Computed values

r2SCAN predicts that Rb$_{2}$ScInI$_{4}$Br$_{2}$ [P-1, No. 2] has a mass density of 3.931 g/cm³, a mean nearest-neighbour distance of 2.982 Å, an a-axis length of 7.778 Å, a b of 8.208 Å, a length of lattice vector c of 8.506 Å and a mean shortest distance from I to any other atom of 2.926 Å.

r2SCAN gives ZrW$_{2}$Mo$_{5}$ [I4/mmm, No. 139] a mass density of 11.97 g/cm³, a mean nearest-neighbour distance of 2.748 Å, an a-axis length of 4.507 Å, a length of lattice vector c of 12.82 Å and a Zr-site bond length averaged over the 8 nearest neighbours of 2.789 Å.

HSE06 gives Zn2SiO4 [Cmmm] a mass density of 5.475 g/cm³, a mean nearest-neighbour distance of 1.812 Å, an a-axis length of 5.310 Å, a b of 8.740 Å, a length of lattice vector c of 2.913 Å and a Si-site bond length averaged over the 6 nearest neighbours of 1.834 Å. In the lab, Zn2SiO4 (willemite, R-3) shows a density of 4 g/cm³ (specific gravity).

r2SCAN predicts that Ni$_{2}$InSn [P-6m2, No. 187] has a mass density of 8.501 g/cm³, a mean nearest-neighbour distance of 2.550 Å, an average distance between Sn and its 6 nearest neighbours of 2.602 Å and an average distance between In and its 6 nearest neighbours of 2.620 Å.

r2SCAN predicts that Mg$_{3}$BeSTe$_{3}$ [R3m, No. 160] has a mass density of 3.704 g/cm³, a mean nearest-neighbour distance of 2.429 Å, an a-axis length of 8.637 Å, a length of lattice vector c of 10.34 Å and a Be-site bond length averaged over the 4 nearest neighbours of 2.422 Å.

r²SCAN+rVV10 predicts that ZrMoSe$_{3}$Te [P3m1, No. 156] has a mass density of 6.303 g/cm³, a mean nearest-neighbour distance of 2.652 Å, an a-axis length of 3.563 Å, a length of lattice vector c of 13.22 Å and a Zr-site bond length averaged over the 6 nearest neighbours of 2.676 Å.

HSE06 gives RbPbSbBr2Cl4 [C2] a mass density of 3.451 g/cm³, a mean nearest-neighbour distance of 2.802 Å, an a-axis length of 7.475 Å, a b of 12.64 Å, a length of lattice vector c of 7.304 Å and a β (conventional cell) of 92.71 degrees.

r2SCAN gives YCuAu$_{2}$ [P4/mmm, No. 123] a mass density of 11.90 g/cm³, a mean nearest-neighbour distance of 2.964 Å, an a-axis length of 4.354 Å, a length of lattice vector c of 4.022 Å and a Cu-site bond length averaged over the 12 nearest neighbours of 3.002 Å.